Simulation summary

| Compound | System | Functional | Remark | Result |
|---|---|---|---|---|
| MnP-type NiSi(010) roughened by 0.25 monolayer of its own atoms on random lattice sites | mean of 2 samples, 114 Å² surface cell | r²SCAN + Boltzmann transport | this method missed its lab check on pure metals | diffuse scattering fraction 1 - p (0 for specular scattering) 0.889; ⟨Δρ·d⟩ per surface, average over current directions, thick film 19.27 μΩ cm nm; (ρ − ρ_bulk)·d per surface of a thick film, current parallel to [100] 14.63 μΩ cm nm; (ρ − ρ_bulk)·d per surface of a thick film, current parallel to [001] 23.91 μΩ cm nm |
| AlClI(ads) → AlI(ads) + Cl(ads) on Al-terminated Al3Ta(110) | - | RPBE//rev-vdW-DF2 | - | intrinsic activation energy of the surface step, from the adsorbed reactant 0.50 eV |